Compound & Space group & System & Theory & CBM depth below vacuum [eV] & experimental value \\
\hline
galena (PbS) & Fm$\bar{3}$m & (001) face, 11.8 Å slab & DFT-PBE & 3.08 & PbS (Fm-3m): electron affinity = 4.6 eV (300 K) \\
InAlPSb & R3m & (11$\bar{2}$0) face, 6.3 Å slab & DFT-PBEsol & 4.89 & - \\
ordered In$_{0.5}$Al$_{0.5}$Sb & P3m1 & (11$\bar{2}$0) face, 4.5 Å slab & HSE06@PBE & 3.48 & - \\
Sb$_2$Te$_3$ & R$\bar{3}$m & sheet, 3-layer & DFT (LDA) & 4.61 & - \\